DFT results

| Compound | System | Theory | Remark | Shortest Ni–Si bond [Å] | Ni-Si bond length (max) [Å] | Ni–C bond length to the adsorbate [Å] |
|---|---|---|---|---|---|---|
| bare NiSi(010), in the setting Pnma, whose b is the shortest axis | surface Ni atom (bonded to 4 Si, and to C of the adsorbate; 0.3 Å above the adsorbate-free surface's top heavy atom) beside reacted Cr(CO)6 (split into C5CrO5 (on Ni and Si) and CO (on Ni)), coverage 0.89 per nm² | r²SCAN+rVV10 | the thin slab distorts; the surface is metastable, as it has a lower form; other products may be lower | 2.26 | 2.39 | 1.98 |